compound & case & method & remark & isotropic ²⁷Al hyperfine coupling a [MHz] & axial ²⁷Al hyperfine coupling b (A∥ = a + 2b) [MHz] \\
\hline
AlN & O–Si defect pair (ON–SiAl), charge +1, spin 1/2, about Cs symmetry, nucleus: Al with 4 N at 1.88 to 1.91 Å, 2.99 Å from the atom with the most spin, mean of 2 alike & r2SCAN on HSE06 geometries & this charge is never the stable one; the isotropic part lacks core polarization & 6.44 & 1.16 \\